N₂H₄ on Ir(211)
functional: detailed balance with unit sticking on RPBE//rev-vdW-DF2
remark: the same calculation in rev-vdW-DF2 missed its lab check on binding energies
log10 of the desorption rate constant in s⁻¹ (200 °C): 4.9
log10 of the desorption rate constant in s⁻¹ (300 °C): 7.0
log10 of the desorption rate constant in s⁻¹ (400 °C): 8.4

Cu(acac)2 adsorbed on Cu(111), acac: acetylacetonate
functional: detailed balance with unit sticking on r2SCAN+rVV10//rev-vdW-DF2
remark: the same calculation in rev-vdW-DF2 missed its lab check on binding energies
log10 of the desorption rate constant in s⁻¹ (200 °C): -3.2
log10 of the desorption rate constant in s⁻¹ (300 °C): 0.4
log10 of the desorption rate constant in s⁻¹ (400 °C): 2.9

HN(CH₃)₂ on the Al/Rh-terminated (110) surface of RhAl
functional: detailed balance with unit sticking on rev-vdW-DF2
remark: this method missed its lab check on binding energies
log10 of the desorption rate constant in s⁻¹ (200 °C): 5.9
log10 of the desorption rate constant in s⁻¹ (300 °C): 7.8
log10 of the desorption rate constant in s⁻¹ (400 °C): 9.1

N₂ adsorbed on Ru/Si-terminated CsCl-type RuSi(110)
functional: detailed balance with unit sticking on rev-vdW-DF2
remark: this method missed its lab check on binding energies
log10 of the desorption rate constant in s⁻¹ (200 °C): 10.1
log10 of the desorption rate constant in s⁻¹ (300 °C): 11.0
log10 of the desorption rate constant in s⁻¹ (400 °C): 11.6

CH₃C(CH₃)O/C49-TiSi₂(021) (Si-terminated, a < c < b)
functional: detailed balance with unit sticking on optB88-vdW//rev-vdW-DF2
remark: the same calculation in rev-vdW-DF2 missed its lab check on binding energies; the surface itself rearranges
log10 of the desorption rate constant in s⁻¹ (200 °C): 2.7
log10 of the desorption rate constant in s⁻¹ (300 °C): 5.5
log10 of the desorption rate constant in s⁻¹ (400 °C): 7.4

NO adsorbed on Ru(0001)
functional: detailed balance with unit sticking on r2SCAN+rVV10//rev-vdW-DF2
remark: the same calculation in rev-vdW-DF2 missed its lab check on binding energies
log10 of the desorption rate constant in s⁻¹ (200 °C): -13.6
log10 of the desorption rate constant in s⁻¹ (300 °C): -8.4
log10 of the desorption rate constant in s⁻¹ (400 °C): -4.7

CH₃CHCH₂ on the Hf/N-terminated (100) surface of HfN
functional: detailed balance with unit sticking on r2SCAN+rVV10//rev-vdW-DF2
remark: the same calculation in rev-vdW-DF2 missed its lab check on binding energies; the program warned about an electronic state
log10 of the desorption rate constant in s⁻¹ (200 °C): 2.2
log10 of the desorption rate constant in s⁻¹ (300 °C): 4.8
log10 of the desorption rate constant in s⁻¹ (400 °C): 6.6

SiCl₂I₂* on the Si-terminated RhSi(011) surface (MnP structure type, axes b < a < c)
functional: detailed balance with unit sticking on optB88-vdW//rev-vdW-DF2
remark: the same calculation in rev-vdW-DF2 missed its lab check on binding energies
log10 of the desorption rate constant in s⁻¹ (200 °C): 7.4
log10 of the desorption rate constant in s⁻¹ (300 °C): 9.0
log10 of the desorption rate constant in s⁻¹ (400 °C): 10.1

CF₂CCHCCF adspecies on the Al termination of CuAl₂(001) (theta phase)
functional: detailed balance with unit sticking on r2SCAN+rVV10//rev-vdW-DF2
remark: the same calculation in rev-vdW-DF2 missed its lab check on binding energies
log10 of the desorption rate constant in s⁻¹ (200 °C): -30.5
log10 of the desorption rate constant in s⁻¹ (300 °C): -21.7
log10 of the desorption rate constant in s⁻¹ (400 °C): -15.6

MoOBr₂ on Mo(111)
functional: detailed balance with unit sticking on optB88-vdW//rev-vdW-DF2
remark: the same calculation in rev-vdW-DF2 missed its lab check on binding energies
log10 of the desorption rate constant in s⁻¹ (200 °C): -49.9
log10 of the desorption rate constant in s⁻¹ (300 °C): -37.9
log10 of the desorption rate constant in s⁻¹ (400 °C): -29.5

BCl₃ on Rh(211)
functional: detailed balance with unit sticking on optB88-vdW//rev-vdW-DF2
remark: the same calculation in rev-vdW-DF2 missed its lab check on binding energies
log10 of the desorption rate constant in s⁻¹ (200 °C): -1.6
log10 of the desorption rate constant in s⁻¹ (300 °C): 1.4
log10 of the desorption rate constant in s⁻¹ (400 °C): 3.6

AlH2(CH3) adsorbed on Al/Ir-terminated IrAl(110)
functional: detailed balance with unit sticking on r2SCAN+rVV10//rev-vdW-DF2
remark: the same calculation in rev-vdW-DF2 missed its lab check on binding energies; a bond is so stretched that an adsorbate may be little more than its pieces
log10 of the desorption rate constant in s⁻¹ (200 °C): -29.3
log10 of the desorption rate constant in s⁻¹ (300 °C): -21.3
log10 of the desorption rate constant in s⁻¹ (400 °C): -15.8